First-principles data

compound	case	functional	remark	result
a-InGaZnO4 cooled at a rate of 270 × 10¹² K/s	O atom (bonded to 1 In, 1 Ga and 1 Zn; 3.99 Å from the defect) at interstitial H (charge +1; as a hydroxyl; nearest metals Zn at 2.4 Å, Zn at 2.6 Å, In at 2.7 Å, Ga at 3.0 Å and In at 3.0 Å)	HSE06 on r²SCAN geometries	such values missed their lab check; a learned potential made the glass; includes a lasting rearrangement of the glass	oxygen-17 quadrupolar coupling C_Q 5.38 MHz
amorphous indium gallium zinc oxide with an atomic ratio of In:Ga:Zn = 1:1:2	O atom (bonded to 2 Ga and 1 Zn at 1.84 to 2.02 Å), melt-quench model no. 4, without defects	DFT-r2SCAN	such values missed their lab check; a learned potential made the glass; the sign means little, as η is near 1	oxygen-17 quadrupolar coupling C_Q 4.52 MHz; EFG asymmetry parameter η 0.95